First-principles data

We ran r²SCAN+SOC on the (11$\bar{2}$0) face of yttrium scandium nitride (Y$_{2}$ScN$_{3}$) (space group P$\bar{3}$m1) (10.0 Å thick layer) and found that its ionization energy is 3.09 eV.